Simulation summary

[DFT-r2SCAN] hexagonal Co3LuGe2 in P6/mmm, #191: formation energy = -0.33 eV/atom